Compound & Symmetry & System & Theory & Result \\
\hline
Sn5As6 & P-3m1, #164 & spin polarization neglected & DFT (r2SCAN) & calculated density 6.49 g/cm3; cohesive energy E_c 3.01 eV atom⁻¹; electronic density of states at the Fermi level N(E_F) 0.438 per eV per atom \\
Cu2GeSe2S & Imm2, #44 & - & DFT (r2SCAN) & calculated density 5.27 g/cm3; energy above the convex hull of competing phases 33 meV atom⁻¹; cohesive energy E_c 3.59 eV atom⁻¹; electronic density of states at the Fermi level N(E_F) 0.15 per eV per atom \\
Sc3Ta2Pb2B8 & Immm & - & DFT (r2SCAN) & calculated density 8.50 g/cm3; energy above the convex hull of competing phases 88 meV atom⁻¹; cohesive energy E_c 6.28 eV atom⁻¹; electronic density of states at the Fermi level N(E_F) 0.26 per eV per atom \\
Y2AgSe & Cmcm & - & DFT (r2SCAN) & calculated density 6.17 g/cm3; energy above the convex hull of competing phases -7 meV atom⁻¹; cohesive energy E_c 4.59 eV atom⁻¹; electronic density of states at the Fermi level N(E_F) 0.50 per eV per atom \\